First-principles data

formula & symmetry & system & method & remark & result \\
\hline
wolframite-type InTaO$_4$ & - & platinum dopant on a tantalum site (Pt$_{\mathrm{Ta}}$), 25% Pt doping & HSE06 & - & calculated widest gap near the Fermi level 2.304 eV; calculated gap between filled and empty levels 1.302 eV; net spin moment of the cell 1 μB; largest spin moment on one atom 0.350 μB \\
Cu$_5$Ge & No. 155 & neutral nitrogen in an interstitial position (N$_{\mathrm{i}}$), simulation box of 24 atoms & LDA & - & density of states within about 0.4 eV of the Fermi level 0.281 states/eV per atom \\
TiW$_3$N$_4$ & No. 44 & neutral vacant tungsten site (Vac$_{\mathrm{W}}$) (site 1 of 2), simulation box of 32 atoms & HSE06 & - & density of states within about 0.4 eV of the Fermi level 0.160 states/eV per atom \\
Ba$_6$PtS$_5$ & No. 12 & (010) surface, 20.1-Å-thick slab & HSE06 & - & calculated band gap 2.7 eV \\
RuRh$_2$Co & No. 166 & (11$\bar{2}$0) surface, 7.9-Å-thick slab & vdW-DF & - & work function 4.2 eV \\
Sc$_2$ZrGaN & No. 123 & neutral vacant gallium site (Vac$_{\mathrm{Ga}}$), 40 atoms per supercell, pure elements as reference & OFR2 & doubtful: it includes the strain energy of another functional's geometry & formation energy 3.8 eV \\
Mn$_3$Si$_2$ & No. 166 & - & PBEsol & - & volume 12 Å³/atom \\
HfPd$_5$Zn & No. 123 & neutral vacant palladium site (Vac$_{\mathrm{Pd}}$) (12-fold site), simulation box of 28 atoms & r2SCAN & - & mean outward shift of the defect site's first shell of neighbours -0.035 Å; largest shift of a host atom 0.056 Å \\
YPtAg$_2$ & No. 139 & - & HSE06 & - & density of states within about 0.4 eV of the Fermi level 0.250 states/eV per atom \\
Pd$_2$TeSe$_2$S & No. 4 & (100) surface, 12.2-Å-thick slab & r2SCAN & - & work function 4.5 eV \\
CdI2-type TiTe$_2$ & - & gold dopant on a titanium site (Au$_{\mathrm{Ti}}$), 1 out of 9 & rev-vdW-DF2 & - & substitution energy 2.8 eV \\
CaMgTaN$_3$ & No. 11 & neutral vacant nitrogen site (Vac$_{\mathrm{N}}$) (next to 3 Ca and 3 Ta), simulation box of 24 atoms & r2SCAN & - & calculated widest gap near the Fermi level 0.835 eV; calculated gap between filled and empty levels 0.000 eV \\
WRh3Al2 & P4/mmm & (110) surface, 12.1 Å film & vdW-DF-cx & - & density of states within about 0.2 eV of the Fermi level 0.447 states/eV per atom \\
ZrAu & P4/mmm & (101) surface, 9.8 Å film & HSE06 & - & density of states within about 0.2 eV of the Fermi level 1.004 states/eV per atom \\
NbV$_6$Mo$_2$ & No. 12 & (100) surface, 9.1-Å-thick slab & HISS & - & density of states within about 0.2 eV of the Fermi level 0.730 states/eV per atom \\
D022 NbAl3 & I4/mmm & Au substituting for Nb, 1 in 9 & r2SCAN & - & lattice constant a 3.867 Å; lattice constant c 8.477 Å; mean distance from the doped site to its 12 nearest neighbours 2.842 Å; change in volume per atom 0.533 % \\
CuZrF$_6$ & No. 12 & (001) surface, 8.3-Å-thick slab & r²SCAN+D3(BJ)-ATM & - & ionization potential 8.6 eV \\
Nb$_4$CrN$_5$ & No. 87 & (100) surface, 3.4-Å-thick slab & r2SCAN & doubtful: the result may have an error that comes from the set-up or the analysis & largest spin moment on one atom 2.856 μB \\
TiMo$_3$S$_8$ & No. 25 & - & OFR2 & - & density of states within about 0.4 eV of the Fermi level 0.297 states/eV per atom \\
Sb$_2$SSe$_2$ & No. 166 & two-dimensional crystal, 2-layer stack & rev-vdW-DF2 & - & electron affinity 5.1 eV \\
ZrNb$_2$Si$_2$C$_5$ & No. 156 & - & HSE06 & - & density of states within about 0.4 eV of the Fermi level 0.229 states/eV per atom \\
Y$_3$AuAl$_3$Si$_2$ & No. 189 & (10$\bar{1}$0) surface, 17.9-Å-thick slab & HSE06 & - & density of states within about 0.2 eV of the Fermi level 0.329 states/eV per atom \\
NbCoSi & No. 166 & - & r2SCAN & - & lattice constant a 3.832 Å; lattice constant c 21.38 Å; density 6.592 g/cm³; mean distance to the nearest neighbour 2.398 Å; mean distance from Nb to its 10 nearest neighbours 2.745 Å \\
RuB & No. 71 & iron dopant on a ruthenium site (Fe$_{\mathrm{Ru}}$), 6.25% Fe doping & HSE06 & - & density of states within about 0.4 eV of the Fermi level 0.238 states/eV per atom \\